With rev-vdW-DF2, we obtain for decomposition of adsorbed CH3CH to adsorbed CH3 and adsorbed CH on Co/Si-terminated CoSi2(110) a C···C distance in the TS, breaking bond of 1.97 Å, an absolute value of the transition-state imaginary frequency, frozen slab of 436 cm⁻¹, a net charge on the adsorbate at the saddle point (Bader partitioning) of -1.25 e and a zero-point energy correction to the forward activation energy of -0.08 eV. With rev-vdW-DF2, we obtain for the reaction CCHCHCHC* → CHCHCHC* + C* on Al/Cu-terminated θ-CuAl2(101) (remark: the surface itself rearranges) a C···C distance in the TS, breaking bond of 2.24 Å, an absolute value of the transition-state imaginary frequency, frozen slab of 246 cm⁻¹, a net charge on the adsorbate at the saddle point (Bader partitioning) of -4.34 e and a zero-point energy correction to the forward activation energy of -0.07 eV.